rhombohedral perovskite LaAlO3, cobalt atom occupying an aluminum lattice site (Co_Al), net spin 0 μB at charge 0 and 1 μB at charge -1, in a metastable form at charge -1 | HISS (remark: a lower electronic state was found; such values missed their lab check) | reorganisation energy λ for q = 0, starting at the q = -1 equilibrium geometry: 1.42 eV | mean number of phonons emitted (Huang–Rhys factor) on relaxing in charge state 0 from the charge -1 geometry: 24 | effective phonon energy at charge 0, 0/-1 configuration coordinate: 57 meV | reorganisation energy λ for q = -1, starting at the q = 0 equilibrium geometry: 1.49 eV | mean number of phonons emitted (Huang–Rhys factor) on relaxing in charge state -1 from the charge 0 geometry: 25 | effective phonon energy at charge -1, 0/-1 configuration coordinate: 56 meV
diamond cubic Si [Fd-3m], interstitial Pt, net spin 1 μB at charge +1 and 0 μB at charge 0 | DD-r2SCAN (remark: from an extrapolated curve; such values missed their lab check) | reorganisation energy λ for q = +1, starting at the q = 0 equilibrium geometry: 0.08 eV | mean number of phonons emitted (Huang–Rhys factor) on relaxing in charge state +1 from the charge 0 geometry: 3.1
monoclinic HfO2, lanthanum–copper defect pair (La_Hf–Cu_i), net spin 0 μB at charge 0 and 1 μB at charge -1, in a metastable form at charge 0 | DFT (r2SCAN) (remark: one charge is never the lowest (negative U); from an extrapolated curve; such values missed their lab check) | reorganisation energy λ for q = -1, starting at the q = 0 equilibrium geometry: 0.96 eV | mean number of phonons emitted (Huang–Rhys factor) on relaxing in charge state -1 from the charge 0 geometry: 28
β-Si3N4 [No. 176], carbon–hydrogen defect pair (C_N–H_i), on the N site with 3 Si neighbours at a mean 1.74 Å, net spin 1 μB at charge -1 and 0 μB at charge -2, in a metastable form at charge -2 | HISS (remark: one charge is never the lowest (negative U); the pair isn't bound at some charges; such values missed their lab check) | reorganisation energy λ for q = -1, starting at the q = -2 equilibrium geometry: 2.09 eV | mean number of phonons emitted (Huang–Rhys factor) on relaxing in charge state -1 from the charge -2 geometry: 41 | effective phonon energy at charge -1, -1/-2 configuration coordinate: 48 meV | reorganisation energy λ for q = -2, starting at the q = -1 equilibrium geometry: 1.53 eV | mean number of phonons emitted (Huang–Rhys factor) on relaxing in charge state -2 from the charge -1 geometry: 27 | effective phonon energy at charge -2, -1/-2 configuration coordinate: 53 meV
InGaZnO4 [No. 10], hafnium–tungsten defect pair (Hf_In–W_In), with its cations ordered, on the In site with 6 O neighbours at a mean 2.19 Å and the In site with 6 O neighbours at a mean 2.19 Å, net spin 1 μB at charge +3 and 2 μB at charge +2, in a metastable form at charge +2 | hybrid DFT (HSE06) (remark: the pair isn't bound at some charges; from an extrapolated curve; such values missed their lab check) | reorganisation energy λ for q = +2, starting at the q = +3 equilibrium geometry: 1.05 eV | mean number of phonons emitted (Huang–Rhys factor) on relaxing in charge state +2 from the charge +3 geometry: 38
4H-SiC, aluminum–vacancy defect pair (Al_Si–V_Si), on the hexagonal site of Si and the quasi-cubic site of Si, net spin 1 μB at charge 0 and 2 μB at charge -1, in a metastable form at charge 0 | HISS (remark: the same atoms are lower as another defect; may be a broken-symmetry spin state; the spin is unsure; the pair isn't bound at some charges; such values missed their lab check) | reorganisation energy λ for q = 0, starting at the q = -1 equilibrium geometry: 0.39 eV | mean number of phonons emitted (Huang–Rhys factor) on relaxing in charge state 0 from the charge -1 geometry: 6.4 | effective phonon energy at charge 0, 0/-1 configuration coordinate: 52 meV | reorganisation energy λ for q = -1, starting at the q = 0 equilibrium geometry: 0.43 eV | mean number of phonons emitted (Huang–Rhys factor) on relaxing in charge state -1 from the charge 0 geometry: 7.3 | effective phonon energy at charge -1, 0/-1 configuration coordinate: 52 meV
A-La2O3, cobalt atom occupying a lanthanum lattice site (Co_La), net spin 3 μB at charge -1 and 2 μB at charge -2, in a metastable form at charge -2 | hybrid DFT (HSE06) (remark: it has rearranged away from the named sites; from an extrapolated curve; such values missed their lab check) | reorganisation energy λ for q = -2, starting at the q = -1 equilibrium geometry: 1.44 eV
AlN, magnesium–vacancy defect pair (Mg_Al–V_Al), net spin 2 μB at charge -2 and 1 μB at charge -3 | DFT (r2SCAN) (remark: the pair isn't bound at some charges; such values missed their lab check) | reorganisation energy λ for q = -2, starting at the q = -3 equilibrium geometry: 0.50 eV | mean number of phonons emitted (Huang–Rhys factor) on relaxing in charge state -2 from the charge -3 geometry: 7.6 | effective phonon energy at charge -2, -2/-3 configuration coordinate: 52 meV | reorganisation energy λ for q = -3, starting at the q = -2 equilibrium geometry: 0.63 eV | mean number of phonons emitted (Huang–Rhys factor) on relaxing in charge state -3 from the charge -2 geometry: 9.1 | effective phonon energy at charge -3, -2/-3 configuration coordinate: 59 meV